{"compound": "H interstitial near the Si(001) interface with SiO2", "system": "site in a-SiO2 at 0.4 Å from interface no. 1, bound to 1 O in the +1 state and to 1 Si in the -1 state", "method": "HSE06", "remark": "one site in one model; its rebonding leaves an atom further out short of a bond; this method missed its lab check", "isotropic hyperfine coupling constant A_iso of the 29Si nucleus with the most spin density, charge state 0 [MHz]": -237.3}
{"compound": "an O vacancy near the interface of SiO2 on the polar faces of Al0.25Ga0.75N", "system": "5.6 Å into the amorphous SiO2 from interface 1, the metal face, (0001), of Al0.25Ga0.75N against SiO2, at a site bonded to 2 Si", "method": "HSE06", "remark": "one site in one model; this method missed its lab check", "isotropic hyperfine coupling constant A_iso of the 29Si nucleus with the most spin density, charge state +1 [MHz]": -1134.8}
{"compound": "H_i near the Si3N4/Al0.25Ga0.75N interfaces (polar faces of Al0.25Ga0.75N)", "system": "2.0 Å into the amorphous Si3N4 from interface 2, the N face, (000-1), of Al0.25Ga0.75N against Si3N4, bonded to 1 N at charge +1, bonded to 1 N at charge -1", "method": "HSE06", "remark": "one site in one model; the defect moves or rebonds away from this site; the H stays a proton, with its electrons on the stack's own atoms; this method missed its lab check", "isotropic hyperfine coupling constant A_iso of the 29Si nucleus with the most spin density, charge state 0 [MHz]": -909.7}
{"compound": "SiO2/Ge(001) interface with a nearby oxygen vacancy", "system": "layer: amorphous SiO2, distance from interface 2: 2.8 Å, bonded atoms: 2 Si", "method": "HSE06", "remark": "one site in one model; this method missed its lab check", "isotropic hyperfine coupling constant A_iso of the 29Si nucleus with the most spin density, charge state +1 [MHz]": -1142.1}
{"compound": "nitrogen vacancy with added fluorine near the interface between Si2N2O and (001) silicon", "system": "located in Si, interface 1 at a distance of 0.2 Å", "method": "HSE06", "remark": "one site in one model; this method missed its lab check", "isotropic hyperfine coupling constant A_iso of the 29Si nucleus with the most spin density, charge state +1 [MHz]": -120.5}
{"compound": "silicon vacancy (V_Si) in the vicinity of the Si(001)-HfO2 interface", "system": "3.0 Å into the Si from interface 2, the lower (001) face of Si against HfO2, at a site bonded to 4 Si", "method": "HSE06", "remark": "one site in one model; this method missed its lab check", "isotropic hyperfine coupling constant A_iso of the 29Si nucleus with the most spin density, charge state -1 [MHz]": -179.8}
{"compound": "interstitial hydrogen near the interfaces of SiO2 with the two polar faces of 4H-SiC (model 3)", "system": "Si-face (0001) 4H-SiC/a-SiO2 interface 1, 1.4 Å on the SiO2 side, bonded to 1 C in the +1 state and to 1 C in the -1 state", "method": "HSE06", "remark": "one site in one model; its rebonding leaves an atom further out short of a bond; this method missed its lab check", "isotropic hyperfine coupling constant A_iso of the 29Si nucleus with the most spin density, charge state 0 [MHz]": -657.2}